| compound | symmetry | functional | result |
|---|---|---|---|
| NbAu5 | P2/m, #10 | r²SCAN+D3(BJ)-ATM | mean density of states in a window of roughly ±0.4 eV centred on E_F 0.709 states/eV per atom |
| NiSn4 | Fmmm, #69 | r²SCAN | mean density of states in a window of roughly ±0.4 eV centred on E_F 0.438 states/eV per atom; highest Γ-point phonon frequency of the simulation cell 182.9 cm^-1 |